First-principles data

When the (101) face of SnGaPt₄ [P4/mmm] (6.8 Å thick film) is calculated with HSE06 hybrid DFT (remark: doubtful: it includes the strain energy of another functional's geometry), the surface energy is 0.95 J/m².
When the (10-11) surface of Ir3Sn4 [R-3m] (3.6 Å film) is calculated with optPBE-vdW, the work function is 4.49 eV.
We ran GGA-PBEsol on the neutral point defect Cᵢ in Ga₇ZnCa₂ [P4̄m2] (30-atom host supercell) and found that its density of states within about 0.4 eV of the Fermi level is 0.263 states/eV per atom.
When the (100) face of ZnCu₂Y [Pnma] (10.2 Å thick film) is calculated with r2SCAN+SOC, the surface energy is 1.47 J/m².
When the neutral point defect Hf(Rh) in Al₃Rh₂Hf₃ [P6̄2m] (24-atom host supercell) is calculated with r2SCAN meta-GGA, the density of states within about 0.4 eV of the Fermi level is 0.526 states/eV per atom.
We ran r2SCAN+rVV10 on the (100) face of Pd₇Fe₅ [C2/m] (13.2 Å thick film) and found that its net magnetic moment is 1.52 μB per atom.
When the (10-10) surface of SnGe [P63mc] (7.5 Å film, hydrogen-capped) is calculated with r2SCAN meta-GGA, the electron affinity is 3.69 eV.
When the (110) surface of YSO [Cmce] (10.2 Å film) is calculated with HISS+SOC (remark: doubtful: it includes the strain energy of another functional's geometry), the surface energy is 1.16 J/m².
When a (100) thin film of Al₂IrTi (thickness ≈ 8 Å) is calculated with GGA-PBEsol, the density of states within about 0.2 eV of the Fermi level is 0.509 states/eV per atom.
We ran GGA-PBEsol on BaPdO3 [C2/m] and found that its elastic Debye temperature is 296.0 K.
We ran PET-OMAD-S+D3(BJ) (machine-learned potential) on BiSc₂SbTe₆ [Cm] and found that its formation energy is -0.66 eV per atom.
When the neutral point defect Va(In) (site 4 of 5) in GaIn₅P₃As₃ [Pm] (24-atom host supercell, chemical potentials taken from the elemental phases) is calculated with vdW-DF-cx (remark: doubtful: it includes the strain energy of another functional's geometry), the formation energy is 3.56 eV.
When the neutral point defect I(Bi) in Bi₂YbO₄I [P4/mmm] (32-atom host supercell) is calculated with r2SCAN meta-GGA, the mean outward shift of the defect site's first shell of neighbours is -0.212 Å and the largest shift of a host atom is 0.215 Å.
We ran HSE06 hybrid DFT on the point defect Hf(Ta) (site 1 of 2) in Nb₈Ta₃ [C2/m] (dopant: Hf, 11.1%) and found that its density of states within about 0.4 eV of the Fermi level is 1.106 states/eV per atom.
We ran MS-PBEl on the (100) face of Ir₂NbTiY [I4̄m2] (8.6 Å thick film) and found that its density of states within about 0.2 eV of the Fermi level is 0.997 states/eV per atom.
We ran r2SCAN meta-GGA on the point defect Te(Br) (site 1 of 2) in ReTl₂Br₆ [C2/m] (sublattice concentration 1/24) (remark: not the ground state) and found that its net spin moment of the cell is 11 μB and its largest spin moment on one atom is 2.127 μB.
We ran rVV10 on a 2D form of Bi₃Sb₃S₄Te₅ [P1] (2L) and found that its cleavage energy is 0.45 J/m².
When CuRbO₂ [Cmcm] is calculated with SevenNet-l3i5 (machine-learned potential), the formation energy is -1.01 eV per atom.
We ran HSE06+D3(BJ) on a 2D form of WZrPdSe₆ [Cm] (thickness 1 layer) and found that its density of states within about 0.2 eV of the Fermi level is 0.203 states/eV per atom.
We ran HSE06 hybrid DFT on a neutral Pd-on-Si antisite in Pd8Si2P [P-1] (33-atom cell) and found that its density of states within about 0.4 eV of the Fermi level is 0.310 states/eV per atom.
We ran PBEsol+SOC on the (100) face of NpAs₂ [P4/nmm] (3.9 Å thick film) and found that its density of states within about 0.2 eV of the Fermi level is 1.910 states/eV per atom, its largest spin moment on one atom is 2.782 μB and its largest orbital moment on one atom, in size is 3.328 μB.
When the (010) face of WSrBa₂O₆ [C2/m] (12.0 Å thick film) is calculated with r2SCAN meta-GGA, the surface energy is 0.92 J/m².
When ordered CuAlSe₀.₅Te₁.₅ [Cm] is calculated with r2SCAN meta-GGA, the calculated band gap is 0.56 eV.
We ran GGA-PBEsol on BiSrO₂Br [P2₁/m] and found that its formation energy is -2.02 eV per atom.